amorphous Al₂O₃ film surface with an areal OH density of 7.2/nm², reaction O-H* + HfCl4 → O-HfCl3* + HCl at a full inhibitor layer of bis(dimethylamino)dimethylsilane (bound by SiMe2(NMe2)2 + H* → SiC4H12N* + C2H7N; 1.8 per nm²), slab cell with a surface area of 1.11 nm²; optB88-vdW//r2SCAN+rVV10 (remark: not checked against measurements; a lower path may exist; from a constrained structure, not a true saddle; one patch of a glass that a learned potential made; the slab has a lower form; the top may be a constrained point on the way into the layer); transition-state energy referenced to the reactants at infinite separation -0.44 eV; ΔE‡ shift of the TS level by the inhibitor (inhibited − uninhibited, best site on each) 1.08 eV
amorphous SiO₂ film surface with an areal OH density of 4.1/nm², reaction O-[C3H9Si]* + Ru(EtCp)(dmpd) → O-Ru(EtCp)* + [C3H9Si]dmpd (Ru(EtCp)(dmpd) = (2,4-dimethylpentadienyl)(ethylcyclopentadienyl)ruthenium) at a full inhibitor layer of (dimethylamino)trimethylsilane (bound by SiMe3(NMe2) + H* → SiC3H9* + C2H7N; 2.8 per nm²), less one molecule per cell,, slab cell with a surface area of 1.45 nm²; optB88-vdW//r2SCAN+rVV10 (remark: not checked against measurements; a higher saddle may lie on the way; from a constrained structure, not a true saddle; one patch of a glass that a learned potential made; the slab has a lower form); transition-state energy referenced to the reactants at infinite separation 1.84 eV; activation barrier from the adsorbed state 2.88 eV